Calculated properties

Q: What does rev-vdW-DF2 give for subsurface interstitial P under the Al/Ru-terminated RuAl(110) surface (1.3 P atoms/nm², most stable site 2.15 to 4.3 Å deep) (remark: a host atom moved far off its site; metastable, as a structure with a displaced host atom lies lower)?
A: The P height above the topmost atoms of the clean surface is -2.95 Å, the shortest P–Ru distance is 2.15 Å, the shortest P–Al distance is 2.31 Å and the q_Bader(P) is -0.86 e.

Task: estimate the rev-vdW-DF2 result for interstitial P in the subsurface of Si-terminated NbSi2(10-12) (P coverage of 1.0 atoms/nm², most favorable site at most 2.15 Å beneath the surface) (remark: a host atom moved far off its site; metastable, as a structure with a displaced host atom lies over 1 eV lower).
Answer: P height above the topmost atoms of the clean surface -1.63 Å, shortest P–Si distance 2.31 Å, shortest P–Nb distance 2.37 Å and q_Bader(P) -1.18 e